Calculated properties

| Formula | Space group | System | Method | Result |
|---|---|---|---|---|
| MoCu | P6₃/mmc | - | PBEsol | formation energy from the elements 1.04 eV/atom |
| ScTi | P-3m1 | 2/2 superlattice | SevenNet-l3i5 (machine-learned potential) | B0 96 GPa |
| PbCdSn₂S₄ | P2/m | - | PBEsol | formation energy from the elements -0.49 eV/atom |
| Fe₂Pd₃Cu | P4/mmm | lattice fixed to that of Fe₂Pd₃Au | r2SCAN+SOC | calculated band gap 0.00 eV |